HSE06 + Boltzmann transport with a constant relaxation time run on W₂OsB₂ (space group Pnnm, no. 58), r²SCAN meta-GGA geometry, axes labelled b, a, c from longest to shortest (remark: the same calculation in r2SCAN missed its lab check on Hall coefficients for a constant mean free path; the mean Hall coefficient's sign depends on the scattering that is assumed) finished: initial slope dρ_H/dB of the ordinary Hall resistivity for B ∥ a at 295 K (negative if electron-like) = -0.949 ×10⁻¹⁰ m³/C, normal Hall coefficient at 295 K (low field along b, negative for n-type conduction) = -1.68 ×10⁻¹⁰ m³/C, ordinary Hall coefficient R0 in the low-field limit (T = 295 K, H ∥ c, negative for electrons) = -1.60 ×10⁻¹⁰ m³/C, direction-averaged initial slope dρ_H/dB of the ordinary Hall resistivity at 295 K (negative if electron-like) = -1.41 ×10⁻¹⁰ m³/C
LAK + Boltzmann transport with a constant relaxation time run on Heusler LuAu₂In, cell and coordinates from the r²SCAN meta-GGA (remark: the same calculation in r2SCAN missed its lab check on Hall coefficients for a constant mean free path; the mean Hall coefficient's sign depends on the scattering that is assumed) finished: ordinary Hall coefficient for ωcτ ≪ 1 at 295 K (RH < 0 for electrons) = -0.211 ×10⁻¹⁰ m³/C
PBEsol + Boltzmann transport with a constant mean free path run on Zr₂NiP₂ (space group P6₃/mmc, no. 194), cell and coordinates from the r²SCAN meta-GGA (remark: the same calculation in r2SCAN missed its lab check) finished: initial slope dρ_H/dB of the ordinary Hall resistivity for B ∥ a at 295 K (negative if electron-like) = -12.5 ×10⁻¹⁰ m³/C, ordinary Hall coefficient R0 in the low-field limit (T = 295 K, H ∥ c, negative for electrons) = -23.7 ×10⁻¹⁰ m³/C, direction-averaged initial slope dρ_H/dB of the ordinary Hall resistivity at 295 K (negative if electron-like) = -16.3 ×10⁻¹⁰ m³/C
r2SCAN + Boltzmann transport with electron-phonon scattering run on ScRu3C (space group Pm-3m) (remark: this method missed its lab check on Hall coefficients for a constant mean free path) finished: ordinary Hall coefficient for ωcτ ≪ 1 at 295 K (RH < 0 for electrons) = 4.22 ×10⁻¹⁰ m³/C, Hall mobility limited by electron-phonon scattering at T = 295 K = 33 cm²/Vs
r2SCAN + SOC + Boltzmann transport with a constant mean free path run on Zr5AlPb3 (space group P63/mcm), r2SCAN structure (remark: the same calculation in r2SCAN missed its lab check; the mean Hall coefficient's sign depends on the scattering that is assumed; so anisotropic that a polycrystal's value can lie far from the mean) finished: initial slope dρ_H/dB of the ordinary Hall resistivity for B ∥ a at 295 K (negative if electron-like) = -1.05 ×10⁻¹⁰ m³/C, ordinary Hall coefficient R0 in the low-field limit (T = 295 K, H ∥ c, negative for electrons) = 2.05 ×10⁻¹⁰ m³/C, direction-averaged initial slope dρ_H/dB of the ordinary Hall resistivity at 295 K (negative if electron-like) = -0.018 ×10⁻¹⁰ m³/C
HSE06 + Boltzmann transport with a constant mean free path run on Bi₂Nb₃S₆ (space group P6₃/mcm, no. 193), cell and coordinates from the r²SCAN meta-GGA (remark: the same calculation in r2SCAN missed its lab check) finished: initial slope dρ_H/dB of the ordinary Hall resistivity for B ∥ a at 295 K (negative if electron-like) = 9.03 ×10⁻¹⁰ m³/C, ordinary Hall coefficient R0 in the low-field limit (T = 295 K, H ∥ c, negative for electrons) = 23.3 ×10⁻¹⁰ m³/C, direction-averaged initial slope dρ_H/dB of the ordinary Hall resistivity at 295 K (negative if electron-like) = 13.8 ×10⁻¹⁰ m³/C
r2SCAN + SOC + Boltzmann transport with a constant mean free path run on Y₃Pd₄ (space group R3̄, no. 148), cell and coordinates from the r²SCAN meta-GGA (remark: the same calculation in r2SCAN missed its lab check; the mean Hall coefficient's sign depends on the scattering that is assumed) finished: initial slope dρ_H/dB of the ordinary Hall resistivity for B ∥ a at 295 K (negative if electron-like) = 0.218 ×10⁻¹⁰ m³/C, ordinary Hall coefficient R0 in the low-field limit (T = 295 K, H ∥ c, negative for electrons) = 1.74 ×10⁻¹⁰ m³/C, direction-averaged initial slope dρ_H/dB of the ordinary Hall resistivity at 295 K (negative if electron-like) = 0.725 ×10⁻¹⁰ m³/C
PBEsol + Boltzmann transport with a constant mean free path run on YAg2In (space group Fm-3m), r2SCAN structure (remark: the same calculation in r2SCAN missed its lab check; the mean Hall coefficient's sign depends on the scattering that is assumed) finished: ordinary Hall coefficient for ωcτ ≪ 1 at 295 K (RH < 0 for electrons) = 1.60 ×10⁻¹⁰ m³/C
r2SCAN + SOC + Boltzmann transport with a constant relaxation time run on ScIr₃B₄ (space group P6₃/m, no. 176), cell and coordinates from the r²SCAN meta-GGA (remark: the same calculation in r2SCAN missed its lab check on Hall coefficients for a constant mean free path) finished: initial slope dρ_H/dB of the ordinary Hall resistivity for B ∥ a at 295 K (negative if electron-like) = 46.1 ×10⁻¹⁰ m³/C, ordinary Hall coefficient R0 in the low-field limit (T = 295 K, H ∥ c, negative for electrons) = 17.8 ×10⁻¹⁰ m³/C, direction-averaged initial slope dρ_H/dB of the ordinary Hall resistivity at 295 K (negative if electron-like) = 36.7 ×10⁻¹⁰ m³/C
r2SCAN + Boltzmann transport with a constant mean free path run on LuNiGe (space group Pnma, no. 62), r2SCAN-optimized geometry with lattice parameters b < a < c (remark: this method missed its lab check; so anisotropic that a polycrystal's value can lie far from the mean) finished: initial slope dρ_H/dB of the ordinary Hall resistivity for B ∥ a at 295 K (negative if electron-like) = 3.80 ×10⁻¹⁰ m³/C, normal Hall coefficient at 295 K (low field along b, negative for n-type conduction) = 1.53 ×10⁻¹⁰ m³/C, ordinary Hall coefficient R0 in the low-field limit (T = 295 K, H ∥ c, negative for electrons) = 2.46 ×10⁻¹⁰ m³/C, direction-averaged initial slope dρ_H/dB of the ordinary Hall resistivity at 295 K (negative if electron-like) = 2.60 ×10⁻¹⁰ m³/C
PBEsol + Boltzmann transport with a constant mean free path run on LiNi₂P₂ (space group I4/mmm, no. 139), cell and coordinates from the r²SCAN meta-GGA (remark: the same calculation in r2SCAN missed its lab check; a component's sign depends on the scattering that is assumed) finished: initial slope dρ_H/dB of the ordinary Hall resistivity for B ∥ a at 295 K (negative if electron-like) = -1.90 ×10⁻¹⁰ m³/C, ordinary Hall coefficient R0 in the low-field limit (T = 295 K, H ∥ c, negative for electrons) = 0.490 ×10⁻¹⁰ m³/C, direction-averaged initial slope dρ_H/dB of the ordinary Hall resistivity at 295 K (negative if electron-like) = -1.10 ×10⁻¹⁰ m³/C
PBEsol + Boltzmann transport with a constant mean free path run on Li₄Sr₃Sb₄ (space group Immm, no. 71), r²SCAN geometry, a < b < c setting (remark: the same calculation in r2SCAN missed its lab check; without dispersion, so weakly bound layers or chains may lie too far apart; a component's sign depends on the scattering that is assumed; so anisotropic that a polycrystal's value can lie far from the mean) finished: initial slope dρ_H/dB of the ordinary Hall resistivity for B ∥ a at 295 K (negative if electron-like) = 46.4 ×10⁻¹⁰ m³/C, normal Hall coefficient at 295 K (low field along b, negative for n-type conduction) = 127 ×10⁻¹⁰ m³/C, ordinary Hall coefficient R0 in the low-field limit (T = 295 K, H ∥ c, negative for electrons) = 23.0 ×10⁻¹⁰ m³/C, direction-averaged initial slope dρ_H/dB of the ordinary Hall resistivity at 295 K (negative if electron-like) = 65.3 ×10⁻¹⁰ m³/C
r2SCAN + Boltzmann transport with a constant mean free path run on La₃Sn₇ (space group Cmmm, no. 65), DFT-r2SCAN optimised structure, a0 < c0 < b0 (remark: this method missed its lab check; the bands' parts of the mean Hall coefficient nearly cancel, so unequal scattering could change even its sign) finished: initial slope dρ_H/dB of the ordinary Hall resistivity for B ∥ a at 295 K (negative if electron-like) = 2.81 ×10⁻¹⁰ m³/C, normal Hall coefficient at 295 K (low field along b, negative for n-type conduction) = -6.59 ×10⁻¹⁰ m³/C, ordinary Hall coefficient R0 in the low-field limit (T = 295 K, H ∥ c, negative for electrons) = 10.2 ×10⁻¹⁰ m³/C, direction-averaged initial slope dρ_H/dB of the ordinary Hall resistivity at 295 K (negative if electron-like) = 2.12 ×10⁻¹⁰ m³/C
r2SCAN + Boltzmann transport with a constant mean free path run on Li₂RhGa (space group F4̄3m, no. 216), cell and coordinates from the r²SCAN meta-GGA (remark: this method missed its lab check; the mean Hall coefficient's sign depends on the scattering that is assumed; the bands' parts of the mean Hall coefficient nearly cancel, so unequal scattering could change even its sign) finished: ordinary Hall coefficient for ωcτ ≪ 1 at 295 K (RH < 0 for electrons) = -0.294 ×10⁻¹⁰ m³/C
r2SCAN + Boltzmann transport with a constant relaxation time run on MgCu4Sn (space group F-43m), r2SCAN structure (remark: this method missed its lab check on Hall coefficients for a constant mean free path; the mean Hall coefficient's sign depends on the scattering that is assumed) finished: ordinary Hall coefficient for ωcτ ≪ 1 at 295 K (RH < 0 for electrons) = -2.46 ×10⁻¹⁰ m³/C
r2SCAN + SOC + Boltzmann transport with a constant relaxation time run on LiIr (space group P-6m2), r2SCAN structure (remark: the same calculation in r2SCAN missed its lab check on Hall coefficients for a constant mean free path; so anisotropic that a polycrystal's value can lie far from the mean; numerically unsure, as it hardly conducts in one direction) finished: initial slope dρ_H/dB of the ordinary Hall resistivity for B ∥ a at 295 K (negative if electron-like) = 2.85 ×10⁻¹⁰ m³/C, ordinary Hall coefficient R0 in the low-field limit (T = 295 K, H ∥ c, negative for electrons) = 3.75 ×10⁻¹⁰ m³/C, direction-averaged initial slope dρ_H/dB of the ordinary Hall resistivity at 295 K (negative if electron-like) = 3.15 ×10⁻¹⁰ m³/C
r2SCAN + Boltzmann transport with a constant mean free path run on ScNiB₄ (space group Pbam, no. 55), r²SCAN meta-GGA geometry, axes labelled b, a, c from longest to shortest (remark: this method missed its lab check; the mean Hall coefficient's sign depends on the scattering that is assumed; the bands' parts of the mean Hall coefficient nearly cancel, so unequal scattering could change even its sign; so anisotropic that a polycrystal's value can lie far from the mean) finished: initial slope dρ_H/dB of the ordinary Hall resistivity for B ∥ a at 295 K (negative if electron-like) = -2.85 ×10⁻¹⁰ m³/C, normal Hall coefficient at 295 K (low field along b, negative for n-type conduction) = -3.84 ×10⁻¹⁰ m³/C, ordinary Hall coefficient R0 in the low-field limit (T = 295 K, H ∥ c, negative for electrons) = 5.81 ×10⁻¹⁰ m³/C, direction-averaged initial slope dρ_H/dB of the ordinary Hall resistivity at 295 K (negative if electron-like) = -0.294 ×10⁻¹⁰ m³/C
PBEsol + Boltzmann transport with a constant mean free path run on TiPtSi (space group Pnma), r2SCAN structure, axes b < a < c (remark: the same calculation in r2SCAN missed its lab check; a component's sign depends on the scattering that is assumed) finished: initial slope dρ_H/dB of the ordinary Hall resistivity for B ∥ a at 295 K (negative if electron-like) = 6.19 ×10⁻¹⁰ m³/C, normal Hall coefficient at 295 K (low field along b, negative for n-type conduction) = 73.8 ×10⁻¹⁰ m³/C, ordinary Hall coefficient R0 in the low-field limit (T = 295 K, H ∥ c, negative for electrons) = 40.8 ×10⁻¹⁰ m³/C, direction-averaged initial slope dρ_H/dB of the ordinary Hall resistivity at 295 K (negative if electron-like) = 40.2 ×10⁻¹⁰ m³/C
r2SCAN + Boltzmann transport with a constant relaxation time run on Li₂AuTl (space group F4̄3m, no. 216), cell and coordinates from the r²SCAN meta-GGA (remark: this method missed its lab check on Hall coefficients for a constant mean free path; the lattice has imaginary phonons at 295 K in one or more functionals) finished: ordinary Hall coefficient for ωcτ ≪ 1 at 295 K (RH < 0 for electrons) = 1.28 ×10⁻¹⁰ m³/C
PBEsol + Boltzmann transport with a constant relaxation time run on Pt₅AlP (space group P4/mmm, no. 123), cell and coordinates from the r²SCAN meta-GGA (remark: the same calculation in r2SCAN missed its lab check on Hall coefficients for a constant mean free path; a component's sign depends on the scattering that is assumed) finished: initial slope dρ_H/dB of the ordinary Hall resistivity for B ∥ a at 295 K (negative if electron-like) = 11.8 ×10⁻¹⁰ m³/C, ordinary Hall coefficient R0 in the low-field limit (T = 295 K, H ∥ c, negative for electrons) = 5.80 ×10⁻¹⁰ m³/C, direction-averaged initial slope dρ_H/dB of the ordinary Hall resistivity at 295 K (negative if electron-like) = 9.80 ×10⁻¹⁰ m³/C
PBEsol + Boltzmann transport with a constant mean free path run on La₃Pt₂ (space group R3̄, no. 148), cell and coordinates from the r²SCAN meta-GGA (remark: the same calculation in r2SCAN missed its lab check; the mean Hall coefficient's sign depends on the scattering that is assumed) finished: initial slope dρ_H/dB of the ordinary Hall resistivity for B ∥ a at 295 K (negative if electron-like) = -3.22 ×10⁻¹⁰ m³/C, ordinary Hall coefficient R0 in the low-field limit (T = 295 K, H ∥ c, negative for electrons) = 1.75 ×10⁻¹⁰ m³/C, direction-averaged initial slope dρ_H/dB of the ordinary Hall resistivity at 295 K (negative if electron-like) = -1.56 ×10⁻¹⁰ m³/C
HSE06 + Boltzmann transport with a constant relaxation time run on Mg3Sn (space group P63/mmc), r2SCAN structure (remark: the same calculation in r2SCAN missed its lab check on Hall coefficients for a constant mean free path; a component's sign depends on the scattering that is assumed) finished: initial slope dρ_H/dB of the ordinary Hall resistivity for B ∥ a at 295 K (negative if electron-like) = -1.22 ×10⁻¹⁰ m³/C, ordinary Hall coefficient R0 in the low-field limit (T = 295 K, H ∥ c, negative for electrons) = 0.954 ×10⁻¹⁰ m³/C, direction-averaged initial slope dρ_H/dB of the ordinary Hall resistivity at 295 K (negative if electron-like) = -0.498 ×10⁻¹⁰ m³/C
LAK + Boltzmann transport with a constant relaxation time run on Li₃Au (space group Fm3̄m, no. 225), cell and coordinates from the r²SCAN meta-GGA (remark: the same calculation in r2SCAN missed its lab check on Hall coefficients for a constant mean free path; the lattice has imaginary phonons at 295 K in one or more functionals; the mean Hall coefficient's sign depends on the scattering that is assumed) finished: ordinary Hall coefficient for ωcτ ≪ 1 at 295 K (RH < 0 for electrons) = 0.801 ×10⁻¹⁰ m³/C
r2SCAN + SOC + Boltzmann transport with a constant mean free path run on AuCu3-type ScIn₃, cell and coordinates from the r²SCAN meta-GGA (remark: the same calculation in r2SCAN missed its lab check) finished: ordinary Hall coefficient for ωcτ ≪ 1 at 295 K (RH < 0 for electrons) = -1.55 ×10⁻¹⁰ m³/C